DFT results

Within DFT (PBEsol), Co2NbZn (No. 225) is found to have a mean atomic volume of 12.5 Å^3/atom. As2Ba2OSr2 (No. 139) was studied in r²SCAN0, where its calculated band gap equals 2.08 eV.